{"compound": "tetragonal BaO₂(001) on cubic GaN(110)", "method": "r2SCAN+rVV10 with HSE06 band edges", "valence band offset E_v(film) − E_v(substrate) [eV]": -0.673, "conduction band offset E_c(film) − E_c(substrate) [eV]": 0.180}
{"compound": "orthorhombic La₄O₄Se₃(010) on cubic GeTe(100), coincidence cell 2", "method": "r2SCAN+rVV10 with HSE06 band edges", "valence band offset E_v(film) − E_v(substrate) [eV]": -1.08, "conduction band offset E_c(film) − E_c(substrate) [eV]": 0.871}
{"compound": "hexagonal CdSe(101̄0) on cubic InP(111)A, coincidence cell 2", "method": "r2SCAN+rVV10 with HSE06 band edges", "valence band offset E_v(film) − E_v(substrate) [eV]": -0.495, "conduction band offset E_c(film) − E_c(substrate) [eV]": -0.419}
{"compound": "cubic BaZrO₃(110) on pyrochlore-type La₂Zr₂O₇(110)", "method": "r2SCAN+rVV10 with HSE06 band edges", "valence band offset E_v(film) − E_v(substrate) [eV]": 0.114, "conduction band offset E_c(film) − E_c(substrate) [eV]": -0.754}
{"compound": "orthorhombic RuSb₂(110) on cubic GaAs(110)", "method": "r2SCAN+rVV10 with HSE06 band edges", "valence band offset E_v(film) − E_v(substrate) [eV]": -0.202, "conduction band offset E_c(film) − E_c(substrate) [eV]": -0.986}
{"compound": "cubic SiGe(110) on cubic CaF₂(110)", "method": "r2SCAN+rVV10 with HSE06 band edges", "valence band offset E_v(film) − E_v(substrate) [eV]": 7.42, "conduction band offset E_c(film) − E_c(substrate) [eV]": -1.06}
{"compound": "cubic GaP(110) on cubic SrTiO₃(100), coincidence cell 4", "method": "r2SCAN+rVV10 with HSE06 band edges", "valence band offset E_v(film) − E_v(substrate) [eV]": 2.68, "conduction band offset E_c(film) − E_c(substrate) [eV]": 1.56}
{"compound": "monoclinic HgCdO₂(100) on cubic Si(111)", "method": "r2SCAN+rVV10 with HSE06 band edges", "valence band offset E_v(film) − E_v(substrate) [eV]": -0.829, "conduction band offset E_c(film) − E_c(substrate) [eV]": -0.0945}
{"compound": "P63/mmc BN(0001) on P-3m1 SrMg2Bi2(10-11)", "method": "r2SCAN+rVV10 with HSE06 band edges", "valence band offset E_v(film) − E_v(substrate) [eV]": -3.87, "conduction band offset E_c(film) − E_c(substrate) [eV]": 1.09}
{"compound": "cubic SrZrO₃(100) on monoclinic HfSe₃(001)", "method": "r2SCAN+rVV10 with HSE06 band edges", "valence band offset E_v(film) − E_v(substrate) [eV]": -0.500, "conduction band offset E_c(film) − E_c(substrate) [eV]": 3.52}
{"compound": "Fm-3m ZrO2(111) on P63/m Ca5P3O12F(0001)", "method": "r2SCAN+rVV10 with HSE06 band edges", "valence band offset E_v(film) − E_v(substrate) [eV]": 0.541, "conduction band offset E_c(film) − E_c(substrate) [eV]": -2.01}
{"compound": "Cmcm InVO4(011) on Fm-3m RbH(110)", "method": "r2SCAN+rVV10 with HSE06 band edges", "valence band offset E_v(film) − E_v(substrate) [eV]": -3.17, "conduction band offset E_c(film) − E_c(substrate) [eV]": -2.43}
{"compound": "Pnma BaI2(100) on Pcca BiGaO3(001)", "method": "r2SCAN+rVV10 with HSE06 band edges", "valence band offset E_v(film) − E_v(substrate) [eV]": 0.753, "conduction band offset E_c(film) − E_c(substrate) [eV]": 1.71}
{"compound": "Pnma Sb2Se3(101) on I-42d ZnSnP2(110), fit 2", "method": "r2SCAN+rVV10 with HSE06 band edges", "valence band offset E_v(film) − E_v(substrate) [eV]": -0.443, "conduction band offset E_c(film) − E_c(substrate) [eV]": -0.819}
{"compound": "anticotunnite Cs₂S(001) on cubic CaSe(100)", "method": "r2SCAN+rVV10 with HSE06 band edges", "valence band offset E_v(film) − E_v(substrate) [eV]": 0.303, "conduction band offset E_c(film) − E_c(substrate) [eV]": 0.675}
{"compound": "monoclinic ZrS₃(001) on α-GaF₃(011̄2)", "method": "r2SCAN+rVV10 with HSE06 band edges", "valence band offset E_v(film) − E_v(substrate) [eV]": 6.54, "conduction band offset E_c(film) − E_c(substrate) [eV]": 0.742}
{"compound": "orthorhombic Sb₂Se₃(100) on tetragonal BaTiO₃(100)", "method": "r2SCAN+rVV10 with HSE06 band edges", "valence band offset E_v(film) − E_v(substrate) [eV]": 1.50, "conduction band offset E_c(film) − E_c(substrate) [eV]": -0.448}
{"compound": "tetragonal MgF₂(101) on orthorhombic LaGaO₃(110), coincidence cell 3", "method": "r2SCAN+rVV10 with HSE06 band edges", "valence band offset E_v(film) − E_v(substrate) [eV]": -2.24, "conduction band offset E_c(film) − E_c(substrate) [eV]": 1.88}
{"compound": "R-3m RbYS2(0001) on P-3m1 HfS2(0001)", "method": "r2SCAN+rVV10 with HSE06 band edges", "valence band offset E_v(film) − E_v(substrate) [eV]": 1.23, "conduction band offset E_c(film) − E_c(substrate) [eV]": 2.61}
{"compound": "Fm-3m BaS(100) on Pa-3 MgTe2(100)", "method": "r2SCAN+rVV10 with HSE06 band edges", "valence band offset E_v(film) − E_v(substrate) [eV]": -0.338, "conduction band offset E_c(film) − E_c(substrate) [eV]": 0.985}
{"compound": "trigonal Pr₂O₂Se(0001) on tetragonal CuInSe₂(101)", "method": "r2SCAN+rVV10 with HSE06 band edges", "remark": "4f levels left out", "valence band offset E_v(film) − E_v(substrate) [eV]": -0.0420, "conduction band offset E_c(film) − E_c(substrate) [eV]": 2.22}
{"compound": "rhombohedral KYS₂(0001) on cubic CeO₂(111)", "method": "r2SCAN+rVV10 with HSE06 band edges", "valence band offset E_v(film) − E_v(substrate) [eV]": 2.29, "conduction band offset E_c(film) − E_c(substrate) [eV]": 2.06}
{"compound": "Cmcm SnSe(010) on P4/nmm PrOCl(001)", "method": "r2SCAN+rVV10 with HSE06 band edges", "remark": "4f levels left out", "valence band offset E_v(film) − E_v(substrate) [eV]": 3.19, "conduction band offset E_c(film) − E_c(substrate) [eV]": -2.22}
{"compound": "monoclinic SrBiO₃(010) on cubic BAs(110)", "method": "r2SCAN+rVV10 with HSE06 band edges", "valence band offset E_v(film) − E_v(substrate) [eV]": -0.525, "conduction band offset E_c(film) − E_c(substrate) [eV]": -1.19}